DFT (r2SCAN) gives PdO₂F (C222₁, No. 20) (remark: without LO-TO splitting) a highest-frequency Γ mode without LO–TO splitting of 1075 1/cm.

PET-MAD-S 1.6 (machine-learned potential) predicts that Tl₂PbBr₄ (C2/m, No. 12) (remark: without LO-TO splitting) has a highest-frequency Γ mode without LO–TO splitting of 136 1/cm.

DFT-PBEsol gives Na₂CrO₄ (R-3, No. 148) (-1% (0001) biaxial strain) (remark: without LO-TO splitting) a highest-frequency Γ mode without LO–TO splitting of 959 1/cm.

SevenNet-0 (machine-learned potential) gives Pb2ScBiO6 (Fm-3m) (remark: without LO-TO splitting) a highest-frequency Γ mode without LO–TO splitting of 772 1/cm.

SevenNet-0 (machine-learned potential) predicts that MgInAlSe₄ (I-4, No. 82) (remark: without LO-TO splitting) has a highest-frequency Γ mode without LO–TO splitting of 328 1/cm.

PET-OMat-S (machine-learned potential) predicts that IrNiSi (P4/nmm, No. 129) (remark: without LO-TO splitting) has a highest-frequency Γ mode without LO–TO splitting of 455 1/cm.

SevenNet-l3i5 (machine-learned potential) predicts that Ir₂BC (P-6m2, No. 187) (remark: without LO-TO splitting) has a highest-frequency Γ mode without LO–TO splitting of 621 1/cm.

PET-OMat-S (machine-learned potential) gives CaMgSb (I4/mmm, No. 139) (remark: without LO-TO splitting) a highest-frequency Γ mode without LO–TO splitting of 232 1/cm.

DFT-PBEsol predicts that ordered Cs₀.₇₅Rb₀.₂₅Cl (Im-3m, No. 229) (remark: without LO-TO splitting) has a highest-frequency Γ mode without LO–TO splitting of 125 1/cm.

PET-OMat-S (machine-learned potential) predicts that La₃Si₂ (P4/mbm, No. 127) (at the lattice parameters of Pu₃Si₂) (remark: without LO-TO splitting) has a highest-frequency Γ mode without LO–TO splitting of 438 1/cm.

SevenNet-0 (machine-learned potential) gives V₆Zn₂N (P4/mmm, No. 123) (remark: without LO-TO splitting) a highest-frequency Γ mode without LO–TO splitting of 591 1/cm.

MACE-MPA-0 (machine-learned potential) gives Cu2HgGeOTe3 (Cm) (remark: without LO-TO splitting) a highest-frequency Γ mode without LO–TO splitting of 459 1/cm.